First-principles data

According to RPBE, a near-interface Si dangling bond backed by three Si, Al2O3 on Si(001) (0.5 Å into the Si from interface 2, the lower (001) face of Si against Al2O3, total charge 0, reaction: Si-H + H′2 → Si-H′ + HH′) (remark: one path at one site in one model; the same calculation in HSE06 missed its lab check) has an energy of the initial state relative to the neutral passivated site alone and H2 in the gas of 0.41 eV, an energy of the transition state relative to the neutral passivated site alone and H2 in the gas of 2.83 eV and an energy of the final state relative to the neutral passivated site alone and H2 in the gas of 0.49 eV.
At the RPBE level, a •N≡Al2Ga center near the SiO2 interface with polar Al0.25Ga0.75N surfaces (0.8 Å into the Al0.25Ga0.75N from interface 2, the N face, (000-1), of Al0.25Ga0.75N against SiO2, total charge 0, reaction: N-H + H′2 → N-H′ + HH′) (remark: one path at one site in one model; not checked against measurements) shows an energy of the initial state relative to the neutral passivated site alone and H2 in the gas of 1.11 eV, an energy of the transition state relative to the neutral passivated site alone and H2 in the gas of 2.51 eV and an energy of the final state relative to the neutral passivated site alone and H2 in the gas of 1.11 eV.